Compound & Case & Functional & Remark & Result \\
\hline
Si(111), with one H on each top Si atom, after adsorbing 3.5 HCl per nm² & reaction HCl(g) → HCl(surface, split or whole), 1.15 nm² cell & r2SCAN+rVV10 & this method missed its lab check on metals; a rebuilt layer, which a real surface needn't reach & mean ΔE$_{rxn}$ from zero up to this coverage -0.69 eV; average reaction energy from 2.6 per nm² to this coverage -0.97 eV \\
AlN(10-10), with one NH2 on each top Al and one H on each top N, after adsorbing 6.5 HCl per nm² & reaction HCl(g) → HCl(surface, split or whole), surface unit cell of 0.93 nm² & rev-vdW-DF2//r2SCAN+rVV10 & not checked against measurements & mean ΔE$_{rxn}$ from zero up to this coverage -1.35 eV; average reaction energy from 4.3 per nm² to this coverage -1.19 eV \\
Cl-substituted m-HfO$_{2}$($\bar{1}$11), initially bare, with 0.8 O per nm² removed and 2 Cl added for each & reaction O(surface) + 2 HCl(g) → 2 Cl(surface) + H2O(g), surface unit cell of 1.31 nm² & rev-vdW-DF2//r2SCAN+rVV10 & not checked against measurements & mean ΔE$_{rxn}$ from zero up to this coverage -2.08 eV \\
initially bare RuAl(110), after adsorbing 12.0 I per nm² & reaction HI(g) → I(surface) + 1/2 H2(g), 1.00 nm² cell & RPBE//r2SCAN+rVV10 & r2SCAN+rVV10 missed its lab check; a rebuilt layer, which a real surface needn't reach; r2SCAN+rVV10's magnetism here may be an artefact & mean ΔE$_{rxn}$ from zero up to this coverage -0.62 eV \\
initially bare Mo(110), after adsorbing 7.2 Br per nm² & reaction Br(g) → Br(surface), 0.84 nm² cell & r2SCAN+rVV10 & this method missed its lab check & mean ΔE$_{rxn}$ from zero up to this coverage -4.04 eV \\
initially bare amorphous InGaZnO4, after replacing 6.0 O per nm² by 2 Br each & reaction O(surface) + Br2(g) → 2 Br(surface) + 1/2 O2(g), 1.16 nm² cell & HSE06//r2SCAN+rVV10 & not checked against measurements; a rebuilt layer, which a real surface needn't reach; one patch of a glass that a learned potential made & mean ΔE$_{rxn}$ from zero up to this coverage -0.58 eV \\
Si0.5Ge0.5(100)-(2×1), with one Cl on each dimer atom, after replacing 4.9 Cl per nm² by F & reaction Cl(surface) + HF(g) → F(surface) + HCl(g), 1.23 nm² cell & RPBE//r2SCAN+rVV10 & r2SCAN+rVV10 missed its lab check on metals; a rebuilt layer, which a real surface needn't reach; one random arrangement of the alloy & mean ΔE$_{rxn}$ from zero up to this coverage -0.22 eV; average reaction energy from 3.3 per nm² to this coverage -0.18 eV \\
anatase TiO$_{2}$(101), initially without adsorbates, modified by swapping 2.6 O per square nanometre for 2 Cl apiece & reaction O(surface) + 2 HCl(g) → 2 Cl(surface) + H2O(g), surface unit cell of 1.16 nm² & rev-vdW-DF2//r2SCAN+rVV10 & not checked against measurements & mean ΔE$_{rxn}$ from zero up to this coverage -0.90 eV; average reaction energy from 1.7 per nm² to this coverage -0.99 eV \\
SiO$_{2}$ (amorphous, OH-terminated, rearranged) with Cl substituted for OH at an areal density of 1.4 nm⁻² & reaction OH(surface) + 1/2 Cl2(g) → Cl(surface) + 1/2 O2(g) + 1/2 H2(g), surface unit cell of 1.45 nm² & rev-vdW-DF2//r2SCAN+rVV10 & not checked against measurements; one patch of a glass that a learned potential made & mean ΔE$_{rxn}$ from zero up to this coverage 1.74 eV \\
4H-SiC(0001), with one H on each top Si atom, after adsorbing 1.0 HF per nm² & reaction HF(g) → HF(surface, split or whole), surface unit cell of 0.98 nm² & RPBE//r2SCAN+rVV10 & r2SCAN+rVV10 missed its lab check on metals; a rebuilt layer, which a real surface needn't reach; on the hexagonally stacked one of this polytype's two terraces & mean ΔE$_{rxn}$ from zero up to this coverage 0.29 eV \\
initially bare Pt(111), after adsorbing 1.2 I per nm² & reaction HI(g) → I(surface) + 1/2 H2(g), 0.80 nm² cell & r2SCAN+rVV10 & this method missed its lab check; r2SCAN+rVV10's magnetism here may be an artefact & mean ΔE$_{rxn}$ from zero up to this coverage -2.02 eV \\
F-covered Cu(110) at a coverage of 8.4 F atoms/nm², starting from the clean surface & reaction F(g) → F(surface), surface unit cell of 0.72 nm² & r2SCAN+rVV10 & this method missed its lab check & mean ΔE$_{rxn}$ from zero up to this coverage -4.12 eV \\
Cl-covered GaAs(110) at a coverage of 8.9 Cl atoms/nm², starting from the clean surface & reaction HCl(g) → Cl(surface) + 1/2 H2(g), surface unit cell of 1.35 nm² & HSE06//r2SCAN+rVV10 & r2SCAN+rVV10 missed its lab check on metals; a rebuilt layer, which a real surface needn't reach & mean ΔE$_{rxn}$ from zero up to this coverage -0.61 eV \\
hydroxylated bixbyite In2O3(111), with 3.4 bridging OH per nm², after adsorbing 4.5 HCl per nm² & reaction HCl(g) → HCl(surface, split or whole), 1.78 nm² cell & rev-vdW-DF2//r2SCAN+rVV10 & not checked against measurements; a rebuilt layer, which a real surface needn't reach & mean ΔE$_{rxn}$ from zero up to this coverage -1.38 eV; average reaction energy from 3.4 per nm² to this coverage -1.10 eV \\
monolayer MoS2, after adsorbing 5.7 O per nm² & reaction H2O(g) → O(surface) + H2(g), 1.40 nm² cell & r2SCAN+rVV10 & not checked against measurements; a rebuilt layer, which a real surface needn't reach & mean ΔE$_{rxn}$ from zero up to this coverage 1.45 eV \\
initially bare wurtzite ZnO(10$\bar{1}$0) after substituting 2 Br for each of 0.7 O per nm² & reaction O(surface) + 2 HBr(g) → 2 Br(surface) + H2O(g), surface unit cell of 1.34 nm² & rev-vdW-DF2//r2SCAN+rVV10 & not checked against measurements & mean ΔE$_{rxn}$ from zero up to this coverage -2.50 eV \\
initially clean (0001) facet of α-phase Al$_{2}$O$_{3}$ with HBr adsorbed to a surface density of 7.3 × 10¹⁴ molecules/cm² & reaction HBr(g) → HBr(surface, split or whole), surface unit cell of 1.37 nm² & HSE06//r2SCAN+rVV10 & not checked against measurements; a rebuilt layer, which a real surface needn't reach & mean ΔE$_{rxn}$ from zero up to this coverage -1.29 eV; average reaction energy from 5.1 per nm² to this coverage -0.04 eV \\
O-covered Al(111) at a coverage of 4.8 O atoms/nm², starting from the clean surface & reaction 1/2 O2(g) → O(surface), surface unit cell of 0.83 nm² & rev-vdW-DF2//r2SCAN+rVV10 & r2SCAN+rVV10 missed its lab check & mean ΔE$_{rxn}$ from zero up to this coverage -4.62 eV; average reaction energy from 3.6 per nm² to this coverage -4.72 eV \\
initially bare Ir(111), after adsorbing 1.3 H per nm² & reaction H(g) → H(surface), 0.76 nm² cell & RPBE//r2SCAN+rVV10 & r2SCAN+rVV10 missed its lab check & mean ΔE$_{rxn}$ from zero up to this coverage -2.65 eV \\
initially bare W(110), after adsorbing 4.7 F per nm² & reaction 1/2 F2(g) → F(surface), 0.85 nm² cell & RPBE//r2SCAN+rVV10 & r2SCAN+rVV10 missed its lab check & mean ΔE$_{rxn}$ from zero up to this coverage -3.50 eV; average reaction energy from 3.5 per nm² to this coverage -3.40 eV \\
initially bare monoclinic ZrO2(-111), after replacing 3.0 O per nm² by 2 Br each & reaction O(surface) + Br2(g) → 2 Br(surface) + 1/2 O2(g), 1.33 nm² cell & RPBE//r2SCAN+rVV10 & not checked against measurements & mean ΔE$_{rxn}$ from zero up to this coverage 0.65 eV \\
initially bare Ge(100), with buckled dimers (p(2×2)), after adsorbing 12.5 F per nm² & reaction HF(g) → F(surface) + 1/2 H2(g), 1.28 nm² cell & r2SCAN+rVV10 & this method missed its lab check on metals; a rebuilt layer, which a real surface needn't reach & mean ΔE$_{rxn}$ from zero up to this coverage -0.79 eV \\
rutile SnO$_{2}$(110) pre-fluorinated to 4.7 terminal and 4.7 bridging F per nm², with 0.8 HF per nm² subsequently adsorbed & reaction HF(g) → HF(surface, split or whole), surface unit cell of 1.29 nm² & rev-vdW-DF2//r2SCAN+rVV10 & not checked against measurements; sensitive to the slab's thickness & mean ΔE$_{rxn}$ from zero up to this coverage -0.34 eV \\
restructured clean β-Si$_{3}$N$_{4}$(0001) after N-to-Cl exchange of 2.7 N nm⁻² at 3 Cl per N removed & reaction N(surface) + 3 HCl(g) → 3 Cl(surface) + NH3(g), surface unit cell of 1.50 nm² & HSE06//r2SCAN+rVV10 & not checked against measurements; a rebuilt layer, which a real surface needn't reach; its edge-sharing tetrahedra may be unusually reactive & mean ΔE$_{rxn}$ from zero up to this coverage -4.95 eV; average reaction energy from 2.0 per nm² to this coverage 1.79 eV \\
initially bare InP(110), after adsorbing 16.3 F per nm² & reaction HF(g) → F(surface) + 1/2 H2(g), 1.47 nm² cell & rev-vdW-DF2//r2SCAN+rVV10 & r2SCAN+rVV10 missed its lab check on metals; a rebuilt layer, which a real surface needn't reach & mean ΔE$_{rxn}$ from zero up to this coverage -0.57 eV \\
Cl-covered TiN(100) at a coverage of 2.8 Cl atoms/nm², starting from the clean surface & reaction HCl(g) → Cl(surface) + 1/2 H2(g), surface unit cell of 0.71 nm² & rev-vdW-DF2//r2SCAN+rVV10 & not checked against measurements & mean ΔE$_{rxn}$ from zero up to this coverage -1.55 eV \\
initially bare GaN(10-10), after replacing 4.1 N per nm² by 3 Cl each & reaction N(surface) + 3 HCl(g) → 3 Cl(surface) + NH3(g), 0.99 nm² cell & r2SCAN+rVV10 & not checked against measurements; a rebuilt layer, which a real surface needn't reach & mean ΔE$_{rxn}$ from zero up to this coverage -3.72 eV; average reaction energy from 3.0 per nm² to this coverage -3.24 eV \\